*WO2Cl2 → *WOCl2 + *O on t-WSi2(112) (tetragonal phase, Si-terminated) | rev-vdW-DF2 (remark: an earlier saddle may be higher; it probably has a faster way to split) | transition-state W–O bond length for the bond being broken 3.08 Å | imaginary frequency of the transition state (magnitude, rigid slab) 55 cm⁻¹ | net charge on the adsorbate at the saddle point (Bader partitioning) -2.47 e | zero-point energy contribution to the forward activation barrier -0.02 eV